* monoclinic Co2 Cu1 Ni1 in C2/m, monoclinic: DFT (LDA) (remark: doubtful: it includes the strain energy of another functional's geometry) energy of mixing from Ni3Cu and Co3Cu in the R-3m structure 23.26 meV/atom